Calculated properties

Q: What does r2SCAN meta-GGA give for a neutral Ag-on-W antisite in W3Ag (space group Pm-3m) (32-atom cell)?
A: The density of states N(E) averaged over approximately EF ± 0.4 eV is 0.550 states/eV per atom.

Task: estimate the GGA-PBEsol result for Ta15Ru intermetallic (space group Pm-3m, cubic).
Answer: density of states N(E) averaged over approximately EF ± 0.4 eV 1.157 states/eV per atom